DFT results

compound  space group  system  method  remark  result
Pb2HfO4  I4/mmm  -  r2SCAN meta-GGA  -  formation energy per atom -2.23 eV per atom
B2 FeRh  Pm-3m  (211) surface  r2SCAN meta-GGA  -  surface energy γ 2.34 J/m^2
CoSiTa  F-43m, no. 216  -  r2SCANh  -  computed bandgap energy 1.95 eV
MoS8Ta3  Pm, no. 6  -  r2SCAN+rVV10  the magnetic order is undecided  maximum local moment m_max 0.23 μB; magnetization 0.04 T; abs((N_↑ − N_↓)/(N_↑ + N_↓)) at E_F 25 %; magnetic energy difference ΔE = E_other − E_FM (lowest-energy other order) 0.0 meV per magnetic atom
Pt2RhSn4  R-3m, no. 166  -  r2SCAN meta-GGA  -  magnetic moment per atom 0.00 μB/atom
As2MoTe2  P3m1, no. 156  (10-13) face  r2SCAN+rVV10  may be polar  surface energy γ 0.77 J/m^2
Ba2O3Pd  Immm, no. 71  -  r2SCAN meta-GGA  -  compression modulus 97 GPa
KTi2O3  P-3m1  -  DFT (PBEsol)  -  formation energy per atom -2.47 eV per atom